DFT results

Compound	Symmetry	Method	E_form [eV/atom]
Bi2Sb4Se2Te7	Cm, no. 8	PBE+D3(BJ)	-0.18